Computed values

| Formula | Space group | Case | Method | Cell volume per atom [Å3/atom] |
|---|---|---|---|---|
| Ag₂CdCl₄ | C2/m | - | DFT-r2SCAN | 24 |
| CrPt₃S₈ | C2/m | - | rev-vdW-DF2 | 18 |
| TlVF₈ | Amm2 | uniaxial strain ∥ [001]: +2% | CHGNet 0.3.0+D3(BJ) (machine-learned potential) | 14 |
| Sc₄ZrO | C2/c | uniaxial strain ∥ [100]: +1.5% | SevenNet-0 (machine-learned potential) | 19 |